Simulation summary

| Formula | Space group | System | Method | Remark | Result |
|---|---|---|---|---|---|
| Ni3Cu2Al5 | Cmmm | (100) surface, 8.1 Å film | DFT (PBEsol) | - | DOS within ~0.2 eV of E_F 0.474 states/eV per atom |
| HfTi5N6 | P4/mmm | carbon on the nitrogen site (C_N) (site 3 of 4), on 1 of 24 sublattice sites | r2SCAN meta-GGA | doubtful | substitution energy E_sub 1.5 eV |
| CsVS3 | - | (100) thin film, approximately 10 Å thick, indexed in the ordered unit cell, with Se on the outermost S sites | DFT (PBEsol) | - | IP 4.4 eV |
| BaScAs | P4/nmm | Sb substituting for As, 1 in 8 | TM | - | DOS within ~0.4 eV of E_F 1.046 states/eV per atom |